Simulation summary

* C at the hcp Ru (21-31) twin grain boundary, solute coverage of one atom per 0.93 nm²: RPBE (remark: the same calculation in r2SCAN missed its lab check) E_seg at the most stable segregation site, relative to an interstitial site in bulk Ru (negative if bound) -1.27 eV